First-principles data

We ran DFT-r2SCAN on the Al_Cu–Co_Cu defect pair in copper (Cu) (Fm3̄m) (108-site supercell, pair separation 4.38 Å, lattice-site separation 4.37 Å, 2 common host neighbors) (remark: a lower filling of the d orbitals may be missing) and found that its magnetic moment of Al is 0.00 μB and its magnetic moment of Co is 1.87 μB.